{"compound": "RuO(OH)₂F₂ + H₂O → RuO(OH)₃F + HF (gas-phase protonolysis)", "method": "ωB97X-D3(BJ)", "Ru-F distance (reacting bond in the first reactant) [Å]": 1.87, "Ru-F Mayer bond order (reacting bond in the first reactant)": 0.81, "Hirshfeld charge on the Ru in the first reactant [e]": 0.94, "H-O distance (reacting bond in the second reactant) [Å]": 0.96, "H-O Mayer bond order (reacting bond in the second reactant)": 1.00}
{"compound": "product complex for the gas-phase abstraction reaction RuF₅ + CH₃ → RuF₄ + CH₃F", "system": "quintet", "method": "ωB97X-D3(BJ)", "Ru-F distance (bond that the reaction breaks) [Å]": 2.35, "Ru-F Mayer bond order (bond that the reaction breaks)": 0.18, "C-F distance (bond that the reaction forms) [Å]": 1.43, "C-F Mayer bond order (bond that the reaction forms)": 0.75}
{"compound": "post-reaction complex of the gas-phase protolysis RuClF₄ + HCl → RuCl₂F₃ + HF", "system": "total spin 3/2", "method": "ωB97X-D3(BJ)", "Ru-F distance (bond that the reaction breaks) [Å]": 2.29, "Ru-F Mayer bond order (bond that the reaction breaks)": 0.26, "H-Cl distance (bond that the reaction breaks) [Å]": 3.95, "H-Cl Mayer bond order (bond that the reaction breaks)": 0.00, "Ru-Cl distance (bond that the reaction forms) [Å]": 2.20, "Ru-Cl Mayer bond order (bond that the reaction forms)": 1.16}